When IrF₆* dissociation to IrF₅* + F* at the (211) surface of iridium is calculated with harmonic transition-state theory on r2SCAN+rVV10//rev-vdW-DF2 (remark: the same calculation in rev-vdW-DF2 missed its lab check on barriers), the log10 of the rate constant of the forward reaction in s⁻¹ at 200 °C is 12.8, the log10 of the rate constant of the forward reaction in s⁻¹ at 300 °C is 12.7, the log10 of the rate constant of the forward reaction in s⁻¹ at 400 °C is 12.7, the log₁₀(k_−1/s⁻¹), reverse step, per site with θ = 1 for each reacting adsorbate, T = 300 °C is -3.6 and the log₁₀ of the surface reaction probability per collision from the gas phase at 300 °C is 0.0.

We ran harmonic transition-state theory on RPBE//rev-vdW-DF2 on Mo(C₂H₅)I₃* dissociation into MoI₃* and C₂H₅* on Mo(110) (remark: the barrier may be too low, as DFT didn't follow the whole path) and found that its log10 of the rate constant of the forward reaction in s⁻¹ at 200 °C is 8.2, its log10 of the rate constant of the forward reaction in s⁻¹ at 300 °C is 9.0 and its log10 of the rate constant of the forward reaction in s⁻¹ at 400 °C is 9.5.

When CNH₂* → NH₂* + C* on Si-terminated NbSi₂(101̄2) is calculated with harmonic transition-state theory on RPBE//rev-vdW-DF2 (remark: the surface itself rearranges), the log10 of the rate constant of the forward reaction in s⁻¹ at 200 °C is 2.8, the log10 of the rate constant of the forward reaction in s⁻¹ at 300 °C is 4.6 and the log10 of the rate constant of the forward reaction in s⁻¹ at 400 °C is 5.9.

We ran harmonic transition-state theory on RPBE//rev-vdW-DF2 on the reaction CN* → C* + N* on Mo/N-terminated β-Mo2N(001) (remark: a lower path, on which other bonds change too, may exist) and found that its log10 of the rate constant of the forward reaction in s⁻¹ at 200 °C is -6.7, its log10 of the rate constant of the forward reaction in s⁻¹ at 300 °C is -3.2, its log10 of the rate constant of the forward reaction in s⁻¹ at 400 °C is -0.8 and its log₁₀(k_−1/s⁻¹), reverse step, per site with θ = 1 for each reacting adsorbate, T = 300 °C is -10.8.

We ran harmonic transition-state theory on r2SCAN+rVV10//rev-vdW-DF2 on the reaction IrI₂(a) → IrI(a) + I(a) on IrSi(011), Si termination, b < a < c axis convention (remark: the same calculation in rev-vdW-DF2 missed its lab check on barriers) and found that its log10 of the rate constant of the forward reaction in s⁻¹ at 200 °C is 9.2, its log10 of the rate constant of the forward reaction in s⁻¹ at 300 °C is 9.7, its log10 of the rate constant of the forward reaction in s⁻¹ at 400 °C is 10.1 and its log₁₀(k_−1/s⁻¹), reverse step, per site with θ = 1 for each reacting adsorbate, T = 300 °C is 10.6.

When the reaction Al(CH3CH(CH2)CH3)(iPr-amd)* → Al(iPr-amd)* + CH3CH(CH2)CH3* on Al/Co-terminated CoAl(110) (iPr-amd: N,N'-diisopropylacetamidinate) is calculated with harmonic transition-state theory on optB88-vdW//rev-vdW-DF2 (remark: the same calculation in rev-vdW-DF2 missed its lab check on barriers), the log10 of the rate constant of the forward reaction in s⁻¹ at 200 °C is 11.9, the log10 of the rate constant of the forward reaction in s⁻¹ at 300 °C is 12.4, the log10 of the rate constant of the forward reaction in s⁻¹ at 400 °C is 12.7 and the log₁₀(k_−1/s⁻¹), reverse step, per site with θ = 1 for each reacting adsorbate, T = 300 °C is 8.4.

We ran harmonic transition-state theory on r2SCAN+rVV10//rev-vdW-DF2 on the splitting of surface-bound CH₂N into surface-bound CH₂ and one nitrogen adatom on the hafnium/nitrogen-terminated (100) face of HfN (remark: the same calculation in rev-vdW-DF2 missed its lab check on barriers; the program warned about an electronic state) and found that its log10 of the rate constant of the forward reaction in s⁻¹ at 200 °C is -4.0, its log10 of the rate constant of the forward reaction in s⁻¹ at 300 °C is -1.3, its log10 of the rate constant of the forward reaction in s⁻¹ at 400 °C is 0.6 and its log₁₀(k_−1/s⁻¹), reverse step, per site with θ = 1 for each reacting adsorbate, T = 300 °C is 5.5.

When RuO₄(ads) → RuO₃(ads) + O(ads) on RuAl(100) (Al termination, Ru precoverage 22.3 nm⁻²) (slab cell with a surface area of 1.07 nm²) is calculated with harmonic transition-state theory on rev-vdW-DF2 (remark: this method missed its lab check on clean surfaces' barriers; the program warned about an electronic state; it may split as it lands; the surface itself rearranges; the layer rearranges into a lower form than its reference; the layer is metastable; may be too fast, as any rise to the separated fragments isn't counted), the log10 of the rate constant of the forward reaction in s⁻¹ at 200 °C is 4.6, the log10 of the rate constant of the forward reaction in s⁻¹ at 300 °C is 6.2 and the log10 of the rate constant of the forward reaction in s⁻¹ at 400 °C is 7.3.

When the reaction SiI3CH2CHCH2* → CH2CHCH2* + SiI3* on Si-terminated MnP-type RhSi(011) (axes b < a < c) is calculated with harmonic transition-state theory on r2SCAN+rVV10//rev-vdW-DF2 (remark: the same calculation in rev-vdW-DF2 missed its lab check on barriers; a reactant or product has no intact minimum), the log10 of the rate constant of the forward reaction in s⁻¹ at 200 °C is 2.5, the log10 of the rate constant of the forward reaction in s⁻¹ at 300 °C is 4.5, the log10 of the rate constant of the forward reaction in s⁻¹ at 400 °C is 6.0 and the log₁₀ of the surface reaction probability per collision from the gas phase at 300 °C is -1.4.

When splitting of Ir(CH₃)F₅* into IrF₅* + CH₃* on the mixed aluminum/iridium-terminated IrAl(110) surface is calculated with harmonic transition-state theory on optB88-vdW//rev-vdW-DF2 (remark: the same calculation in rev-vdW-DF2 missed its lab check on barriers; only an estimate, as no saddle converged), the log10 of the rate constant of the forward reaction in s⁻¹ at 200 °C is 1.4, the log10 of the rate constant of the forward reaction in s⁻¹ at 300 °C is 3.4, the log10 of the rate constant of the forward reaction in s⁻¹ at 400 °C is 4.8 and the log₁₀(k_−1/s⁻¹), reverse step, per site with θ = 1 for each reacting adsorbate, T = 300 °C is -7.6.

When the Rh(111) surface step *Rh(acac)2 → *Rh(CH₃C(O)CHC(CH₂)O)(acac) + *H (acac: acetylacetonate) is calculated with harmonic transition-state theory on r2SCAN+rVV10//rev-vdW-DF2 (remark: the same calculation in rev-vdW-DF2 missed its lab check on barriers; the slab's lower magnetic state isn't used), the log10 of the rate constant of the forward reaction in s⁻¹ at 200 °C is 10.8, the log10 of the rate constant of the forward reaction in s⁻¹ at 300 °C is 11.3, the log10 of the rate constant of the forward reaction in s⁻¹ at 400 °C is 11.7 and the log₁₀(k_−1/s⁻¹), reverse step, per site with θ = 1 for each reacting adsorbate, T = 300 °C is 5.7.

We ran harmonic transition-state theory on rev-vdW-DF2 on N–O bond scission of NO* to N* + O* over the Si termination of Mo₅Si₃(110) (remark: this method missed its lab check on barriers) and found that its log10 of the rate constant of the forward reaction in s⁻¹ at 200 °C is 10.2, its log10 of the rate constant of the forward reaction in s⁻¹ at 300 °C is 10.8, its log10 of the rate constant of the forward reaction in s⁻¹ at 400 °C is 11.2 and its log₁₀(k_−1/s⁻¹), reverse step, per site with θ = 1 for each reacting adsorbate, T = 300 °C is -12.9.